DFT results

Q: What does r²SCAN give for a-InGaZnO4 (cooled at 3 K/ps) with interstitial O (local structure when q = 0: peroxide unit, one O bound to Ga/Ga at 1.93/1.94 Å, the other to In/Zn at 2.25/2.38 Å) (remark: a learned potential made the glass; not checked against measurements, and a related check on crystals missed; the RPA puts such levels lower in energy; one site in one model)?
A: The E_CBM - E(0/-2) is 0.61 eV.